First-principles data

Within strained cells' levels (r2SCAN, without spin-orbit coupling), rhombohedral arsenic telluride (temperature: 300, bands: hse06, carriers: holes, doping: 19) is found to have a holes' deformation potential of 3.8 eV.
The (021) facet of Cs3Bi2V2O8(AsO4) [#15] was studied in PBEsol, where its surface energy equals 0.4 J/m2.
Zn4SiO6 [#143] was studied in HSE06, where its energy of formation equals -1.9 eV/atom.
Within r2SCAN+U, Bi2MgCo2O8 [#12] is found to have a bulk modulus of 112 GPa.